SnAgY$_{2}$ (space group P2$_{1}$/m) was studied in DFT (r2SCAN), where its average volume of yttrium atoms by Bader partitioning equals 18.4 Å³, its average volume of silver atoms by Bader partitioning equals 30.5 Å³ and its average volume of tin atoms by Bader partitioning equals 37.9 Å³. Within r2SCAN+rVV10, C$_{21}$H$_{12}$Cl$_{2}$N$_{2}$O$_{3}$ (space group P$\bar{1}$) is found to have an average volume of carbon atoms by Bader partitioning of 9.6 Å³, an average volume of hydrogen atoms by Bader partitioning of 5.8 Å³, an average volume of oxygen atoms by Bader partitioning of 17.5 Å³, an average volume of nitrogen atoms by Bader partitioning of 12.3 Å³ and an average volume of chlorine atoms by Bader partitioning of 30.8 Å³.